First-principles data

[r²SCAN+rVV10 on rescaled rev-vdW-DF2 geometries] Al in place of one Ni atom 0.1 Å below the Ni/Si-terminated NiSi(010) surface, axes b < a < c (remark: the same calculation in rev-vdW-DF2 missed its lab check on pure metals): E_f(Al_Ni) vs. solid Al and FM bulk Ni = 0.36 eV, energy of segregation from the corresponding site 5.0 Å deep to this site (negative if favorable) = -1.75 eV
[RPBE on rescaled rev-vdW-DF2 geometries] Si-terminated ZrSi2(021) with one Si atom in the surface plane replaced by W, axes c < a < b (remark: the same calculation in rev-vdW-DF2 missed its lab check on pure metals): substitutional formation energy E_form (W supplied by solid tungsten, Si removed to solid silicon) = 3.35 eV, energy of segregation from the corresponding site 5.6 Å deep to this site (negative if favorable) = 0.93 eV
[r²SCAN+rVV10 on rescaled rev-vdW-DF2 geometries] one boron atom replacing a host atom 1.9 Å beneath the (0001) face of ferromagnetic cobalt (remark: the same calculation in rev-vdW-DF2 missed its lab check on pure metals): reaction energy for substituting B for Co, consuming BH3(g) and releasing 3/2 H2(g) and ferromagnetic Co(s) = 0.09 eV, energy of segregation from the corresponding site 4.0 Å deep to this site (negative if favorable) = 0.13 eV
[rev-vdW-DF2] substitutional Ge at the Si site 3.0 Å below the Co/Si-terminated CoSi(100) surface (remark: this method missed its lab check on pure metals; the clean slab may be magnetic): substitutional formation energy E_form (Ge supplied by solid germanium, Si removed to solid silicon) = 0.93 eV
[r²SCAN+rVV10 on rescaled rev-vdW-DF2 geometries] O in place of one Pd atom in the top plane of the Pd(111) surface, O relaxes off the site (remark: the same calculation in rev-vdW-DF2 missed its lab check on pure metals; metastable, as the impurity lies lower away from the site): substitution energy of O for Pd (O referenced to gas-phase H2O minus H2, Pd to solid Pd) = 2.28 eV, energy of segregation from the corresponding site 4.5 Å deep to this site (negative if favorable) = -1.04 eV
[RPBE on rescaled rev-vdW-DF2 geometries] iodine incorporated at one Si lattice site 4.5 Å beneath the IrSi(011) surface (Si-terminated), lattice constants ordered b < a < c (remark: the same calculation in rev-vdW-DF2 missed its lab check on pure metals; a whole plane shifted sideways, so it may depend on the slab's size): E_f(I_Si) vs. HI(g) − 0.5 H2(g) and solid Si = 3.95 eV
[BEEF-vdW on rescaled rev-vdW-DF2 geometries] stepped Ir(211) slab with one Mg-for-Ir substitution in its topmost atomic plane (remark: the same calculation in rev-vdW-DF2 missed its lab check on pure metals): substitutional formation energy E_form (Mg supplied by solid magnesium, Ir removed to solid iridium) = -1.82 eV, energy of segregation from the corresponding site 4.6 Å deep to this site (negative if favorable) = -1.32 eV
[RPBE on r²SCAN geometries] Rh-for-Ta substitution in amorphous Ir45Ta55, mean value over the sites sampled (remark: not checked against measurements; a learned potential made the glass; only 2 sites gave a value): substitution energy relative to bulk Rh and bulk Ta = -0.38 eV